compound	symmetry	case	method	remark	total magnetic moment per atom [μ_B/atom]
FeBaS2O8	No. 164	-1.5% uniaxial deformation along [0001]	r²SCAN0	-	0.3
Pt3Mn4	R3	-	PBEsol	not the ground state; doubtful: the cells may be in different spin or electronic states, so their differences needn't come from the stated change	2.1
WCrPb2O6	No. 225	-	r²SCAN+rVV10	-	0.2
CoRuSc4	No. 123	+1.5% equibiaxial strain in (001)	mTASK	-	0.2